Simulation summary

- IGZO (ZnInGaO<sub>4</sub>) (R3m, No. 160), Y<sub>Ga</sub>, ordered model, neutral, 1e20 defects/cm³: HSE06 (partly with r2SCAN force constants) + T-matrix and Boltzmann transport (remark: the same calculation in r2SCAN missed its lab check; the real, disordered material conducts heat much less well) ⟨τ<sub>ph</sub>-def⁻¹⟩ at 0.5 THz (IFC perturbation only) 0.0034 ns⁻¹, ⟨τ<sub>ph</sub>-def⁻¹⟩ at 1 THz (IFC perturbation only) 0.058 ns⁻¹, ⟨τ<sub>ph</sub>-def⁻¹⟩ at 1.5 THz (IFC perturbation only) 0.36 ns⁻¹, ⟨τ<sub>ph</sub>-def⁻¹⟩ at 2 THz (IFC perturbation only) 2.2 ns⁻¹, ⟨τ<sub>ph</sub>-def⁻¹⟩ at 3 THz (IFC perturbation only) 33 ns⁻¹, ⟨τ<sub>ph</sub>-def⁻¹⟩ at 4 THz (IFC perturbation only) 31 ns⁻¹